{"compound": "PdRhSn₂", "space_group": "Pmc2₁", "method": "r²SCAN", "zz component of the Rh electric-field-gradient tensor in its principal axis system [×10²¹ V/m²]": 2.95, "rhodium electric field gradient (EFG) asymmetry parameter": 0.38, "zz component of the Pd electric-field-gradient tensor in its principal axis system [×10²¹ V/m²]": 3.73, "palladium electric field gradient (EFG) asymmetry parameter": 0.84, "magnitude of the Pd quadrupole coupling constant [MHz]": 59.5, "maximum palladium nuclear quadrupole resonance (NQR) frequency [MHz]": 16.1}
{"compound": "Al₄Eu", "space_group": "I4/mmm", "method": "r²SCAN", "unscreened Drude plasma energy [eV]": 3.90, "minimum Drude plasma frequency over polarization directions [eV]": 2.91, "energy of the lowest-lying plasmon [eV]": 13.62, "solar energy absorption of an opaque layer [%]": 40, "daylight transmission at 10 nm thickness [%]": 16, "width of the hyperbolic region [eV]": 0.00}